SnSi₄CGe₄ in Cm, #8 by PET-MAD-S 1.6 (machine-learned potential) -> energy of formation 0.20 eV/atom
KYF₄ in R3̄m, #166 by PET-MAD-S 1.6+D3(BJ) (machine-learned potential) -> energy of formation -4.06 eV/atom
NaKMnF₄ in I4mm, #107 by vdW-DF (remark: doubtful: it includes the strain energy of another functional's geometry) -> energy of formation -2.88 eV/atom
B27 TiSi by PBE (remark: doubtful: it includes the strain energy of another functional's geometry) -> energy of formation -0.76 eV/atom; vs expt.: formation enthalpy = -39.2 kcal/mol (298 K)
Hg4TeSeS2 in Cm by PBEsol -> energy of formation -0.15 eV/atom
PbZnTe₂ in R3̄m, #166 by SevenNet-0 (machine-learned potential) -> energy of formation -0.32 eV/atom
LiPd in P6̄m2, #187 by PBE -> energy of formation -0.43 eV/atom
beta-NaFeO2-type MgSiN₂ by PBE+D3(BJ) -> energy of formation -1.44 eV/atom
Li₄NiSi₂O₇ in Cc, #9 by PBE+U -> energy of formation -2.64 eV/atom
ordered MoSe₀.₂₅Te₁.₇₅ in P3m1, #156 by SevenNet-l3i5 (machine-learned potential) (remark: doubtful: it includes the strain energy of another functional's geometry) -> energy of formation -0.33 eV/atom
HfAu₂ in I4/mmm, #139 by SevenNet-l3i5 (machine-learned potential) -> energy of formation -0.58 eV/atom
CdTiO2Cl2 in Pmm2 by MS2 (remark: doubtful: it includes the strain energy of another functional's geometry) -> energy of formation -1.92 eV/atom
Ba₂ZrPbO₆ in P4/mmm, #123 by PBE -> energy of formation -2.49 eV/atom
Na₂MnV₃O₈ in R3, #146 by PBE (remark: not the ground state) -> energy of formation -2.09 eV/atom
Cr2Te3 in R-3 by PBEsol (remark: doubtful: it includes the strain energy of another functional's geometry) -> energy of formation -0.13 eV/atom
LaHfNO₂ in Imma, #74 by SevenNet-l3i5 (machine-learned potential) -> energy of formation -2.83 eV/atom